[transition-state theory on PBEsol with r2SCAN+rVV10's prefactor] a single Pb adatom on bare InP(110) (remark: the same calculation in r2SCAN+rVV10 missed its lab check on barriers): surface-diffusion hop rate per path, second-lowest-barrier direction, 25 °C = 0.00015 s⁻¹, surface-diffusion hop rate per path, second-lowest-barrier direction, 100 °C = 0.25 s⁻¹, surface-diffusion hop rate per path, second-lowest-barrier direction, 250 °C = 1200 s⁻¹, surface-diffusion hop rate per path, second-lowest-barrier direction, 400 °C = 120000 s⁻¹
[rev-vdW-DF2] CH₃OH* → CH₃* + OH* on the Ir(211) surface with 1.6 (EtCp) nm⁻² preadsorbed, simulation cell of 1.82 nm² in the surface plane (remark: this method missed its lab check on clean surfaces' barriers): forward barrier Ea,fwd, referenced to the adsorbed reactant = 1.39 eV, reverse activation barrier from the separately adsorbed products = 2.54 eV, apparent activation energy relative to the gas-phase reactant = 0.62 eV
[r2SCAN ΔSCF on r2SCAN+rVV10 geometries] hydroxylated bixbyite In2O3(111), with 3.4 bridging OH per nm², Si atom (in Cl5Si2; bonded to 3 Cl and Si) of the adsorbed product of the step O-H* + Si2Cl6 → O-Si(SiCl3)Cl2* + HCl (SiCl3 = trichlorosilyl), coverage 0.56 per nm² (remark: its lab check passed, but had no case like this; the product may have lower forms): BE(Si 2p3/2) relative to E_vac of the surface prior to adsorption (single-line experimental calibration) = 106.87 eV
[B3LYP-D4/C-PCM] HF₂⁻-mediated Si–Si scission of SiH₃-SiH₃ (a cluster representing silicon) in aqueous medium, without additional explicit water molecules, etchant 1 mol L⁻¹, associative route (remark: this method missed its lab check; B3LYP-D4 and ωB97M-V disagree, so the saddle may be misplaced; with so few waters the barrier may be far off): increase in Gibbs energy at 25 °C across the pair of points setting the barrier in ωB97M-V = 101.9 kJ/mol
[HSE06-D3(BJ)//r2SCAN+rVV10 with a CCSD(T) cluster correction] 4H-SiC(0001) surface with each topmost Si atom terminated by one H atom, etch step (*C)3Si• + CHF3(g) → (*C)3SiF + CHF2(g) (the dangling bond taking F from CHF3), periodic slab with a lateral area of 0.98 nm² (remark: this method missed its lab check on barriers; on the hexagonally stacked one of this polytype's two terraces; semilocal DFT tends to lower or remove radicals' barriers): intrinsic activation barrier (referenced to the adsorbed reactants) = 1.42 eV, barrier height relative to the separated reactants = 1.30 eV, transition-state energy relative to the adsorbed products = 2.67 eV, effective activation energy Ea,eff (largest rise from any state to any subsequent state, desorption included) = 1.42 eV
[r2SCAN+rVV10] wurtzite ZnO with Be on 25% of the cation sites, (0001) film at +1% biaxial strain, one quasi-random Zn36Be12O48 cell, uniform polarization reversal through the layered hexagonal structure: average displacement of the anions with respect to the cations = 1.139 Å, path-averaged Z* per anion = -2.01 e
[transition-state theory with Eckart tunneling on PW6B95-D3(BJ)//ωB97X-D3(BJ)] gas-phase ligand-exchange reaction RhF₆ + BCl₃ → RhClF₅ + BCl₂F (remark: not checked against measurements; in ωB97M-V at 300 °C it's limited by collisions, so only an upper bound; overstated, as the saddle lies below the reactants; the pair may be trapped as a complex): decadic logarithm of the reaction rate constant in cm³ per molecule per second at 100 °C in the high-pressure limit = -9.6, decadic logarithm of the reaction rate constant in cm³ per molecule per second at 200 °C in the high-pressure limit = -9.5, decadic logarithm of the reaction rate constant in cm³ per molecule per second at 300 °C in the high-pressure limit = -9.5, decadic logarithm of the reaction rate constant in cm³ per molecule per second at 400 °C in the high-pressure limit = -9.5
[TASK] C substituting for O near the a-SiO₂/a-InGaZnO₄ interface, at a depth of 1.7 Å in amorphous InGaZnO₄ from interface 1 (remark: one site in one model; a metastable level in HSE06; the same calculation in HSE06 missed its lab check): (0/-1) charge transition level above the VBM of amorphous InGaZnO₄ = 1.45 eV
[HISS] Sn on Ga's site near the interface of amorphous Al2O3 on β-Ga2O3(-201), site 2.3 Å deep in the β-Ga₂O₃ layer from interface 1 (remark: one site in one model; shallow levels aren't counted): stable charge across the gap of β-Ga2O3 = 1 e
[harmonic transition-state theory on rev-vdW-DF2] surface reaction MoCl₄* + H* → MoCl₃* + HCl* on the Si-terminated Mo₅Si₃(110) surface (remark: this method missed its lab check on barriers; the barrier may be far too high, as the path may not begin at the reactant's lowest pose; the path may not begin at the reactant's pose; only an estimate, as no saddle converged; further bonds break past the saddle): log₁₀(k_−1/s⁻¹), reverse step, per site with θ = 1 for each reacting adsorbate, T = 300 °C = -1.2
[r²SCAN] silicon (Fd3̄m), Mo interstitial at the perfect screw dislocation, Burgers vector 1/2⟨110⟩, line along ⟨110⟩, core structure: glide set, reconstructed with a double period, one defect per 15.4 Å of line (remark: this method missed its lab check): Eb to the dislocation (q = 0, Eb > 0 attractive) = 0.70 eV
[r2SCAN+rVV10] fluorine-passivated wurtzite ZnO(101̄0) with 11.9 fluorine atoms per nm², ligand transfer F* + MoO2Cl2 → Cl* + MoO2FCl, which hands Cl to a top Zn atom (originally bonded to 4 F and 1 O), lateral cell area of 1.34 nm² (remark: this method missed its lab check on barriers; a lower path may exist; other bonds change too; the surface is metastable, as it has a lower form): ΔE‡ relative to the adsorbed state = 0.41 eV, TS energy relative to separated reactants = -0.55 eV, ETS − E_products(ads) = 0.01 eV
[r²SCAN] H-decorated V_O near the interface of SiO₂ on Si₀.₇₅Ge₀.₂₅(001) strained to match Si, at a depth of 0.4 Å in amorphous SiO₂ from interface 1 (remark: one site in one model; its depth differs with its charge; not checked against measurements): H passivation (binding) energy vs. interstitial H at 5.4 Å depth in amorphous SiO₂, EF − EV = Eg/2 in Si₀.₇₅Ge₀.₂₅, positive if bound = 1.14 eV, binding energy of H relative to an interstitial H 5.4 Å into the amorphous SiO₂, EF at the conduction-band minimum of Si₀.₇₅Ge₀.₂₅ (positive = bound) = 0.85 eV
[r2SCAN ΔSCF] amorphous oxide with a metal composition of In:Ga:Zn = 1:4:1, melt-quench model no. 7, without defects (remark: such values missed their lab check; a learned potential made the glass): mean O 1s − In 3d core-level binding energy difference minus that of crystalline In₂O₃ = 0.31 eV, change in mean [BE(O 1s) − BE(Ga 2p)] vs. crystalline β-Ga₂O₃ = -0.19 eV, mean O 1s − Zn 2p core-level binding energy difference minus that of crystalline ZnO = -0.03 eV
[transition-state theory on RPBE with r2SCAN+rVV10's prefactor] isolated Ag adatom at the A-type step (square microfacet) of Al(111) (remark: the same calculation in r2SCAN+rVV10 missed its lab check on barriers): hopping rate per path for step descent at 25 °C = 6.5e+10 s⁻¹
[TASK on r2SCAN geometries] rutile GeO₂ (P42/mnm) doped with Nb on 4.17% of the Ge sites (1.5×10²¹ cm⁻³), non-SOC calculation, ordered array of neutral impurities, host at its undoped r2SCAN lattice constants (remark: not checked against measurements; other states lie between the host-like edges): calculated doped-minus-undoped band gap difference using the host-like band edges = 0.227 eV